Calculated properties

Crystal & Case & Functional & Remark & Result \\
\hline
clean Si(001)-2x1, rebonded SB-stepped & reaction SiHCl(g) → SiHCl* (addition to dangling bonds; the Si atom bridges the two sites) at the two atoms of the upper terrace's last dimer (bare Si and bare Si), lateral cell area of 4.73 nm² & r²SCAN+rVV10 & this method missed its lab check on barriers; no saddle was found; the steps were kept buckled, though a level form with spins is lower in some methods & E$_{a}$ (relative to the path's starting point) 0.00 eV \\
hydrogen-passivated (2×1) reconstruction of the silicon (001) surface, outside the reaction site & reaction Ge2H6(g) → Ge2H5* + H* (dissociative adsorption) at the two atoms of one dimer (bare Ge and bare Ge), lateral cell area of 2.36 nm² & HSE06-D3(BJ)//r²SCAN+rVV10 & r2SCAN+rVV10 missed its lab check on barriers & transition-state energy relative to the adsorbed state 0.58 eV; transition-state energy relative to the separated reactants -0.13 eV; backward reaction barrier 2.17 eV; energetic span of the reaction path (largest rise from any state to a later one) 0.58 eV \\
single-silanol-terminated (101) surface of α-cristobalite SiO$_{2}$ with a hydroxyl density of 4.9 nm⁻² & etch step (*NH)SiF3 + HF(g) + H2O(g) → *NH2 + H2O(g) + SiF4(g) (HF breaking the last Si-N back bond, with H2O as the proton's relay), 1.63 nm² slab model & rev-vdW-DF2//r²SCAN+rVV10 & r2SCAN+rVV10 missed its lab check on barriers; a lower path may exist & intrinsic activation barrier (referenced to the adsorbed reactants) 0.80 eV; transition-state energy relative to the separated reactants -0.47 eV; reverse activation energy from an intermediate 0.95 eV; ΔE$_{overall}$ (maximum of later-state minus earlier-state energy, incl. desorption) 0.80 eV \\
fluorinated w-ZnO(10$\bar{1}$0) (11.9 F/nm²) & ligand transfer F* + TiCl4 → Cl* + TiFCl3, which hands Cl to a top Zn atom (originally bonded to 4 F and 1 O), A = 1.34 nm² per surface cell & RPBE//r²SCAN+rVV10 & r2SCAN+rVV10 missed its lab check on barriers; a higher saddle may lie on the way; a ligand has nearly transferred in the adsorbed state; a lower path may exist; the barrier may be largely the molecule's release from another site; the saddle covers only part of the step; the surface is metastable, as it has a lower form & ΔE‡ relative to the adsorbed state -0.30 eV \\
clean Si(001)-(2×1) with one C atom in the nearest equivalent top-layer site not bonded to the reaction site & reaction GeH4(g) → GeH3* + H* (dissociative adsorption) at the two atoms of one dimer (bare Si and bare Si), lateral cell area of 2.36 nm² & rev-vdW-DF2//r²SCAN+rVV10 & r2SCAN+rVV10 missed its lab check on barriers & transition-state energy relative to the adsorbed state 0.29 eV; transition-state energy relative to the separated reactants -0.09 eV; backward reaction barrier 2.11 eV \\
amorphous InGaZnO4 with 6.9 OH per nm² & reaction O-H* + Ru(tmm)(CO)3 → O-Ru(CO)3(tmm·H)* (Ru(tmm)(CO)3 = tricarbonyl(trimethylenemethane)ruthenium), 1.16 nm² cell & HSE06-D3(BJ)//r²SCAN+rVV10 & r2SCAN+rVV10 missed its lab check on barriers; a lower path may exist; one patch of a glass that a learned potential made; the saddle may be that of another motion; the slab has a lower form & ΔE‡ (from the adsorbed state) 1.23 eV; transition-state energy relative to the separated reactants 0.34 eV \\
InAs(110) surface without adsorbates & reaction Al(CH3)3(g) → Al(CH3)2* + CH3* (dissociative adsorption; Al(CH3)2 goes to the As atom and CH3 to the In atom) at two bonded surface atoms (bare In and bare As), lateral cell area of 1.57 nm² & rev-vdW-DF2//r²SCAN+rVV10 & r2SCAN+rVV10 missed its lab check on barriers & transition-state energy relative to the adsorbed state 0.54 eV; transition-state energy relative to the separated reactants -0.45 eV; backward reaction barrier 0.36 eV \\
hydrogen-terminated Ge(110) surface & reaction H* + H* → H2(g) (recombinative desorption) at two bonded surface atoms (Ge-H and Ge-H), lateral cell area of 1.36 nm² & rev-vdW-DF2//r²SCAN+rVV10 & r2SCAN+rVV10 missed its lab check on barriers & E$_{act}$ 2.13 eV; reverse activation barrier measured from the adsorbed final state 1.24 eV \\